Computed values

[HISS] O monovacancy next to 2 Al substituted for 2 Hf near the interface of amorphous In2O3 capped with amorphous HfO2, depth in a-HfO2 = 2.0 Å, relative to interface 1 (remark: one site in one model; shallow levels aren't counted; the defect moves or rebonds away from this site; a nearby site is lower; a lower state of another sort isn't counted; includes a wider rearrangement of the stack): equilibrium trap charge state with E_F at E_v of a-In2O3 = 2 e, stable defect charge for the Fermi level at the bottom of the conduction band of amorphous In2O3 = 0.00 e